DFT results

Gd<sub>3</sub>CuO<sub>6</sub> (Cmc2<sub>1</sub>, #36) by r²SCAN+U -> density 7.60 g/cm3, energy relative to competing phases 88 meV per atom
CuAu-type copper indium sulfide by r2SCAN -> density 4.74 g/cm3, energy relative to competing phases -42 meV per atom, E<sub>coh</sub> 3.69 eV per atom [experiment: CuInS2 (chalcopyrite, I-42d): density = 4.71 g/cm³]
Hf<sub>3</sub>ZrN (Pm, #6) by r2SCAN -> density 11.36 g/cm3, energy relative to competing phases 15 meV per atom, E<sub>coh</sub> 6.74 eV per atom, N(E<sub>F</sub>) 0.41 per eV per atom
DyFeAl<sub>4</sub> (Pmma, #51) by r2SCAN -> density 5.30 g/cm3, energy relative to competing phases 42 meV per atom, N(E<sub>F</sub>) 0.37 per eV per atom
GdTaC<sub>2</sub> (R-3m, #166) by r2SCAN -> density 11.24 g/cm3, energy relative to competing phases -4 meV per atom, E<sub>coh</sub> 7.34 eV per atom, N(E<sub>F</sub>) 0.15 per eV per atom
Ba<sub>3</sub>Si<sub>4</sub>P<sub>6</sub> (P2<sub>1</sub>/m, #11) by r2SCAN -> density 3.72 g/cm3, energy relative to competing phases -2 meV per atom, E<sub>coh</sub> 4.29 eV per atom
MgAu<sub>2</sub>SnS<sub>4</sub> (P-42m, #111) by r2SCAN -> density 5.89 g/cm3, energy relative to competing phases 177 meV per atom, E<sub>coh</sub> 3.42 eV per atom
Sc<sub>4</sub>TeS<sub>3</sub> (Cmmm, #65), non-spin-polarized by r2SCAN -> density 4.27 g/cm3, E<sub>coh</sub> 5.27 eV per atom, N(E<sub>F</sub>) 0.472 per eV per atom
zinc-blende beryllium polonide (F-43m, #216) by r2SCAN -> density 7.16 g/cm3, energy relative to competing phases -115 meV per atom, E<sub>coh</sub> 3.11 eV per atom [experiment: density = 7.3 g/cm³ (sphalerite)]
Ag<sub>2</sub>CdSiSe<sub>3</sub>S (P1, #1) by r2SCAN -> density 5.25 g/cm3, energy relative to competing phases 22 meV per atom, E<sub>coh</sub> 3.23 eV per atom
WNi<sub>2</sub> (Immm, #71) by r2SCAN -> density 13.77 g/cm3, energy relative to competing phases 24 meV per atom, E<sub>coh</sub> 5.79 eV per atom, N(E<sub>F</sub>) 0.58 per eV per atom
TlLaSe2 (R-3m) by r²SCAN+rVV10 -> density 6.57 g/cm3, energy relative to competing phases -4 meV per atom, E<sub>coh</sub> 4.64 eV per atom